First-principles data

Task: estimate the DFT-r2SCAN result for the 90° Lomer dislocation in gallium phosphide (GaP) (space group #216) (Burgers vector 1/2⟨110⟩, line along ⟨110⟩, glide plane (001), core structure: 5/7 ring, dipole array with cores 19 Å apart) (remark: not checked against measurements; the crystal between the cell's cores is strongly sheared).
Answer: length of the most compressed Ga-P bond, P core 2.26 Å, d_max(Ga–P) at the P core 2.55 Å and P-P bond length at the P core 2.24 Å